Simulation summary

BaSb2Te4 (R-3m, No. 166) was studied in rVV10, where its volume equals 37 Å³/atom.